PBEsol predicts that trigonal Ag5Cu4 in #157 has a ΔHf of 0.1 eV per atom.
PET-OMAD-S (machine-learned potential) predicts that orthorhombic ordered AlP0.5Sb0.5 in #31 has a mean atomic volume of 24 Å3/atom.